Computed values

When the (10-11) facet of hexagonal Ba4Al5 (P63/mmc, No. 194) (Ba termination above 3 Al and, on the other side, Ba termination above Ba) is calculated with r2SCAN meta-GGA, the average surface energy of the two slab faces is 0.59 J/m^2 and the mean tensile surface stress τ (in-plane average) is 0.8 N/m.
We ran r2SCAN meta-GGA on the (10-11) surface of Sm2Co7B3 (P6/mmm) (ending in Sm over CoB and 3 Co and, on the other side, ending in CoB over 3 Co) and found that its average surface energy of the two slab faces is 2.28 J/m^2 and its mean tensile surface stress τ (in-plane average) is 1.4 N/m.
We ran r2SCAN meta-GGA on the (10-10) facet of hexagonal ThAuSi (P-6m2, No. 187) (half a layer of Au termination above Si and, on the other side, half a layer of Au termination above Th) and found that its average surface energy of the two slab faces is 1.61 J/m^2 and its mean tensile surface stress τ (in-plane average) is 1.9 N/m.
When the (2 1 1) facet of anti-Th3P4-type La4Sb3 (half a layer of La termination above La and Sb) is calculated with r²SCAN+rVV10, the average surface energy of the two slab faces is 1.06 J/m^2 and the mean tensile surface stress τ (in-plane average) is 0.4 N/m.
We ran r2SCAN meta-GGA on the (0001) surface of TiRuP (P-62m) (ending in Ru3P2 over Ti3P and, on the other side, ending in Ti3P over Ru3P2) and found that its average surface energy of the two slab faces is 2.48 J/m^2 and its mean tensile surface stress τ (in-plane average) is 0.7 N/m.
We ran r2SCAN meta-GGA on the (0 0 1) facet of tetragonal ordered CdSn0.5Ge0.5P2 (I-4, No. 82) (half a layer of P termination above CdGe and, on the other side, half a layer of P termination above CdSn) and found that its average surface energy of the two slab faces is 0.78 J/m^2, its E_SS − E_V (filled surface states) is 0.15 eV and its mean tensile surface stress τ (in-plane average) is 1.1 N/m.
When the (1 0 0) facet of tetragonal Hf2PdSb3 (P-4m2, No. 115) (HfPdSb termination above HfSb2 and, on the other side, HfSb2 termination above HfPdSb) is calculated with r2SCAN meta-GGA, the average surface energy of the two slab faces is 1.28 J/m^2 and the mean tensile surface stress τ (in-plane average) is 0.5 N/m.
When the (0 1 0) facet of monoclinic MnFeSi2 (P21, No. 4) (FeSi termination above MnSi and, on the other side, MnSi termination above FeSi) is calculated with r2SCAN meta-GGA, the average surface energy of the two slab faces is 1.88 J/m^2 and the mean tensile surface stress τ (in-plane average) is 1.6 N/m.
When the (0 0 1) facet of triclinic Ag2CuAsO4 (P1, No. 1) (half a layer of Cu termination above half a layer of Ag and 2 O and, on the other side, half a layer of Ag termination above half a layer of Cu and O) is calculated with r2SCAN meta-GGA, the average surface energy of the two slab faces is 0.47 J/m^2 and the mean tensile surface stress τ (in-plane average) is -0.9 N/m.
We ran r2SCAN meta-GGA on the (0001) surface of La2Ni7 (R-3m) (ending in Ni over La and, on the other side, ending in La over 3 Ni) and found that its average surface energy of the two slab faces is 1.13 J/m^2 and its mean tensile surface stress τ (in-plane average) is 3.3 N/m.
When the (001) surface of MoP (I41md) (ending in P over Mo and, on the other side, ending in Mo over P) is calculated with r2SCAN meta-GGA, the average surface energy of the two slab faces is 2.00 J/m^2 and the mean tensile surface stress τ (in-plane average) is -0.7 N/m.
We ran r²SCAN+rVV10 on the (001) surface of chalcopyrite InAlAs2 (I-42d) (ending in half a plane of InAl over 2 As) and found that its average surface energy of the two slab faces is 1.13 J/m^2, its depth of empty surface states below the conduction band minimum is 0.14 eV and its mean tensile surface stress τ (in-plane average) is 0.3 N/m.
When the (1 1 0) facet of monoclinic gallium sesquitelluride (Ga2Te3) (Cc, No. 9) (Te termination above Te and Ga and, on the other side, Te termination above Ga) is calculated with r²SCAN+rVV10, the average surface energy of the two slab faces is 0.52 J/m^2 and the mean tensile surface stress τ (in-plane average) is 0.3 N/m.
When the (2 0 -1) facet of monoclinic La3Nb8O24 (C2/m, No. 12) (O termination above O and Nb2O2 and, on the other side, 2 O termination above Nb2O4) is calculated with r2SCAN meta-GGA, the average surface energy of the two slab faces is 1.11 J/m^2 and the mean tensile surface stress τ (in-plane average) is 0.9 N/m.
We ran r2SCAN meta-GGA on the (0 1 1) facet of orthorhombic ordered Sr0.5Ca1.5Sn (Pmc21, No. 26) (CaSn termination above Sr and, on the other side, SrSn termination above Ca) and found that its average surface energy of the two slab faces is 0.73 J/m^2 and its mean tensile surface stress τ (in-plane average) is -0.1 N/m.
When the (1 0 1) facet of orthorhombic ScMnFe (Imma, No. 74) (half a layer of Mn termination above Sc) is calculated with r2SCAN meta-GGA, the average surface energy of the two slab faces is 1.92 J/m^2 and the mean tensile surface stress τ (in-plane average) is 1.4 N/m.
When the (101) surface of Ti6In2N (P4/mmm) (ending in 2 Ti over TiIn and, on the other side, ending in TiIn over Ti2N) is calculated with r2SCAN meta-GGA, the average surface energy of the two slab faces is 1.96 J/m^2 and the mean tensile surface stress τ (in-plane average) is 1.3 N/m.
We ran r2SCAN meta-GGA on the (10-11) facet of hexagonal Co2Al5 (P63/mmc, No. 194) (Al termination above 2 Co and, on the other side, 2 Al termination above 2 Al and Al) and found that its average surface energy of the two slab faces is 1.93 J/m^2 and its mean tensile surface stress τ (in-plane average) is 1.4 N/m.
When the (001) surface of Y2B5 (P21/c) (ending in 2 Y over B and, on the other side, ending in B over Y) is calculated with r2SCAN meta-GGA, the average surface energy of the two slab faces is 2.24 J/m^2 and the mean tensile surface stress τ (in-plane average) is 1.3 N/m.
We ran r2SCAN meta-GGA on the (1 0 1) facet of orthorhombic Fe2Pt3 (Fdd2, No. 43) (Pt termination above FePt and, on the other side, FePt termination above FePt and Pt) and found that its average surface energy of the two slab faces is 1.85 J/m^2 and its mean tensile surface stress τ (in-plane average) is 3.0 N/m.
When the (11-21) surface of YMgTl (P-62m) (ending in half a plane of MgTl over Y and, on the other side, ending in half a plane of MgTl over 2 Tl) is calculated with r2SCAN meta-GGA, the average surface energy of the two slab faces is 1.14 J/m^2 and the mean tensile surface stress τ (in-plane average) is 0.9 N/m.
We ran r2SCAN meta-GGA on the (1 0 1) facet of tetragonal Mo5B2P (I4/mcm, No. 140) (half a layer of Mo termination above P and, on the other side, half a layer of Mo termination above B) and found that its average surface energy of the two slab faces is 2.91 J/m^2 and its mean tensile surface stress τ (in-plane average) is 2.5 N/m.
We ran r2SCAN meta-GGA on the (1 0 0) facet of tetragonal LaYMn4Ge4 (P4/mmm, No. 123) (YMn2Ge2 termination above LaMn2Ge2 and, on the other side, LaMn2Ge2 termination above YMn2Ge2) and found that its average surface energy of the two slab faces is 1.55 J/m^2 and its mean tensile surface stress τ (in-plane average) is 0.6 N/m.
We ran r2SCAN meta-GGA on the (1 1 0) facet of tetragonal CoIr4 (I4/m, No. 87) (Co termination above Ir and, on the other side, Ir termination above Ir and Ir) and found that its average surface energy of the two slab faces is 3.06 J/m^2 and its mean tensile surface stress τ (in-plane average) is 1.9 N/m.
We ran r2SCAN meta-GGA on the (210) surface of Mg2Ir5GeB2 (P4/mbm) (ending in Mg over IrGe (out of Ir3Ge) and Mg and, on the other side, ending in Mg over 2 Ir (out of Ir3Ge) and Mg) and found that its average surface energy of the two slab faces is 2.12 J/m^2 and its mean tensile surface stress τ (in-plane average) is 2.5 N/m.
When the (2 1 1) facet of cubic AgTe3 (Im-3m, No. 229) (AgTe termination above 2 Te and, on the other side, 2 Te termination above AgTe) is calculated with r²SCAN+rVV10, the average surface energy of the two slab faces is 0.41 J/m^2 and the mean tensile surface stress τ (in-plane average) is 0.3 N/m.
When the (0 1 0) facet of orthorhombic CuNi3O4 (Cmmm, No. 65) (O termination above 2 Ni and, on the other side, CuNiO2 termination above O) is calculated with r²SCAN+U, the average surface energy of the two slab faces is 0.90 J/m^2, the depth of empty surface states below the conduction band minimum is 0.42 eV and the mean tensile surface stress τ (in-plane average) is 3.1 N/m.
We ran r2SCAN meta-GGA on the (1 1 0) facet of cubic Zr6Ru7Al16 (Fm-3m, No. 225) (half a layer of Al termination above 2 Zr and, on the other side, half a layer of Al termination above Zr2Ru3Al8) and found that its average surface energy of the two slab faces is 2.04 J/m^2 and its mean tensile surface stress τ (in-plane average) is 2.1 N/m.
When the (0001) facet of MgZn2-type ErOs2 (Os termination above Er and, on the other side, Er termination above 3 Os) is calculated with r2SCAN meta-GGA, the average surface energy of the two slab faces is 2.38 J/m^2 and the mean tensile surface stress τ (in-plane average) is 1.1 N/m.
We ran r2SCAN meta-GGA on the (001) surface of Ba3LaB24 (P4/mmm) (ending in Ba over B, 4 B, B, Ba, B, 4 B, B and Ba and, on the other side, ending in B over 4 B, B and La) and found that its average surface energy of the two slab faces is 2.31 J/m^2 and its mean tensile surface stress τ (in-plane average) is -0.8 N/m.
When the (1 0 1) facet of tetragonal Fe7Ir (P4/mmm, No. 123) (half a layer of Fe termination above 2 Fe and FeIr) is calculated with r2SCAN meta-GGA, the average surface energy of the two slab faces is 2.67 J/m^2 and the mean tensile surface stress τ (in-plane average) is 0.5 N/m.
When the (1 0 0) facet of monoclinic Mg5Al7O16 (P2/m, No. 10) (half a layer of O termination above MgAl, 2 O and Mg2Al2O4 and, on the other side, half a layer of O termination above Mg2Al2O4, 2 O, 2 Al, 2 O, Mg2Al2O4, 2 O and MgAl) is calculated with r2SCAN meta-GGA, the average surface energy of the two slab faces is 1.94 J/m^2 and the mean tensile surface stress τ (in-plane average) is -0.5 N/m.